At the hybrid DFT (HSE06) level, BaAg2Pb2 (space group No. 139) shows a density of states within about 0.2 eV of the Fermi level of 0.344 states/eV per atom.
At the r2SCAN+D3(BJ) level, CrB-type NbB (space group No. 63) (biaxial ε∥ = -1.6%, (001) plane) shows a density of states within about 0.2 eV of the Fermi level of 0.213 states/eV per atom, a mean Fermi velocity of 6.360 10⁵ m/s, an energy relative to the unstrained cell of 11.54 meV/atom and a mean in-plane stress, positive in tension of -10.55 GPa.
At the r2SCAN+SOC level, PtAgCu (space group No. 107) (fixed AuAgCu cell) shows a density of states within about 0.2 eV of the Fermi level of 0.423 states/eV per atom and a mean Fermi velocity of 7.131 10⁵ m/s.
At the DFT (r2SCAN) level, Pd2PtSn (space group No. 123) ((001) biaxial strain, ε∥ = -4.5%, ε⊥ = 0) (remark: doubtful: the average over energy may be far from the value at the Fermi level itself, and can even change the other way) shows a density of states within about 0.2 eV of the Fermi level of 0.266 states/eV per atom.
According to DFT (r2SCAN), LaZrCo2Pb2 (space group No. 164) has a density of states within about 0.2 eV of the Fermi level of 0.610 states/eV per atom.
According to DFT (r2SCAN), HfAlSi (space group No. 189) has a density of states within about 0.2 eV of the Fermi level of 0.577 states/eV per atom.
At the vdW-DF-cx level, LaAu (space group No. 63) (fixed LaNi cell) shows a density of states within about 0.2 eV of the Fermi level of 0.794 states/eV per atom and a mean Fermi velocity of 4.118 10⁵ m/s.
At the rev-vdW-DF2 level, La2CuAl (space group Pmm2) shows a density of states within about 0.2 eV of the Fermi level of 0.695 states/eV per atom and a mean Fermi velocity of 3.124 10⁵ m/s.
According to optB88-vdW, Ti2RuAl5 (space group Cmmm) has a density of states within about 0.2 eV of the Fermi level of 0.659 states/eV per atom.
According to hybrid DFT (HSE06), Ru2PtAg (space group Pmmm) has a density of states within about 0.2 eV of the Fermi level of 0.688 states/eV per atom and a mean Fermi velocity of 5.758 10⁵ m/s.
At the DFT (r2SCAN) level, RuAl7 (space group No. 2) shows a density of states within about 0.2 eV of the Fermi level of 0.436 states/eV per atom.
At the LAK level, Ba3AlO (space group Pm-3m) shows a density of states within about 0.2 eV of the Fermi level of 0.996 states/eV per atom.
At the hybrid DFT (HSE06) level, Sc2InC (space group No. 166) shows a density of states within about 0.2 eV of the Fermi level of 0.213 states/eV per atom and a mean Fermi velocity of 6.245 10⁵ m/s.
At the r2SCAN+SOC level, WP2 (space group No. 36) (biaxial ε∥ = -2%, (001) plane) shows a density of states within about 0.2 eV of the Fermi level of 0.153 states/eV per atom, an energy relative to the unstrained cell of 15.95 meV/atom and a mean in-plane stress, positive in tension of -8.900 GPa.
At the DFT-LDA level, HfRh2Ni (space group No. 123) shows a density of states within about 0.2 eV of the Fermi level of 0.992 states/eV per atom and a mean Fermi velocity of 3.265 10⁵ m/s.
According to hybrid DFT (HSE06), Ta3Mo2 (space group No. 139) has a density of states within about 0.2 eV of the Fermi level of 0.765 states/eV per atom.
According to HISS, MnFe2Co3 (space group P4/mmm) (-2.4% biaxial strain in the (110) plane) has a density of states within about 0.2 eV of the Fermi level of 0.173 states/eV per atom, a spin polarisation near the Fermi level of 8.56 %, a largest spin moment on one atom of 3.785 μB, an energy relative to the unstrained cell of 15.50 meV/atom and a mean in-plane stress, positive in tension of -9.553 GPa.
At the TM level, RuCu3 (space group Pmmm) (on the lattice of RuIr3) (remark: doubtful: the cell isn't fully relaxed) shows a density of states within about 0.2 eV of the Fermi level of 0.965 states/eV per atom and a mean Fermi velocity of 3.047 10⁵ m/s.
At the DFT (PBEsol) level, MoNbCSn (space group No. 164) shows a density of states within about 0.2 eV of the Fermi level of 0.555 states/eV per atom, a shear modulus (Hill average) of 79.12 GPa, a Young's modulus (Hill average) of 208.2 GPa, an elastic constant C11 of 282.1 GPa, an elastic constant C12 of 133.1 GPa and an elastic constant C13 of 141.5 GPa.
At the hybrid DFT (HSE06) level, Sr2AgMg (space group P4/mmm) (on the lattice of Sr2AgZn) shows a density of states within about 0.2 eV of the Fermi level of 0.679 states/eV per atom.
At the r2SCAN-L level, TaWMo2C4 (space group No. 25) shows a density of states within about 0.2 eV of the Fermi level of 0.397 states/eV per atom.
According to HSE12s, HfNiAs (space group No. 194) has a density of states within about 0.2 eV of the Fermi level of 0.469 states/eV per atom.
At the hybrid DFT (HSE06) level, WV3C4 (space group No. 25) (fixed WMo3C4 cell) shows a density of states within about 0.2 eV of the Fermi level of 0.522 states/eV per atom.
According to DFT (PBEsol), ZrMnAu4 (space group No. 12) has a density of states within about 0.2 eV of the Fermi level of 0.428 states/eV per atom, a spin polarisation near the Fermi level of 29.62 %, a shear modulus (Hill average) of 46.18 GPa, a Young's modulus (Hill average) of 125.9 GPa, a largest spin moment on one atom of 4.020 μB and a Poisson's ratio (Hill average) of 0.364.
According to HISS, ZrSn2Te6 (space group No. 162) has a density of states within about 0.2 eV of the Fermi level of 0.718 states/eV per atom.
According to DFT (PBEsol), Sr2Cu (space group No. 139) (remark: doubtful) has a density of states within about 0.2 eV of the Fermi level of 0.962 states/eV per atom and a mean Fermi velocity of 3.936 10⁵ m/s.
According to DFT-LDA, Co2TaAl3 (space group No. 65) has a density of states within about 0.2 eV of the Fermi level of 0.697 states/eV per atom.
According to DFT (r2SCAN), Ta2WAl (space group Fm-3m) has a density of states within about 0.2 eV of the Fermi level of 1.091 states/eV per atom, a mean Fermi velocity of 2.672 10⁵ m/s, a Drude plasma energy (mean over directions) of 4.460 eV and a resistivity times mean free path, ρλ (mean over directions) of 8.243 10⁻¹⁶ Ω m².
According to HISS, ScPt2 (space group No. 139) has a density of states within about 0.2 eV of the Fermi level of 0.471 states/eV per atom and a mean Fermi velocity of 4.856 10⁵ m/s.
According to r2SCAN+SOC, TiIr7 (space group No. 225) has a density of states within about 0.2 eV of the Fermi level of 0.620 states/eV per atom.
According to optB86b-vdW, Zr2CdC (space group No. 194) (fixed Zr2InC cell) has a density of states within about 0.2 eV of the Fermi level of 0.737 states/eV per atom.
At the TPSS level, TiNbMo4 (space group No. 216) shows a density of states within about 0.2 eV of the Fermi level of 0.815 states/eV per atom.